Crystal; Space group; Case; Functional; Remark; Harmonic vibrational frequency [cm^-1]
bixbyite In₂O₃; #206; P replacing In, charge +2, C2 symmetry, local vibrational mode: the 4th highest of 4, mostly of atoms other than the defect's P; r²SCAN; its lab check passed, but had no case like this; 864